First-principles data

half-Heusler HfNiSn (F-43m) | r²SCAN | 1D u_rms(Hf) at 298 K: 0.062 angstrom | 1D u_rms(Ni) at 298 K: 0.065 angstrom | 1D u_rms(Sn) at 298 K: 0.063 angstrom
Cu2OCl2 (Fddd) | r²SCAN | 1D u_rms(Cu) at 298 K: 0.111 angstrom | 1D u_rms(O) at 298 K: 0.108 angstrom | 1D u_rms(Cl) at 298 K: 0.144 angstrom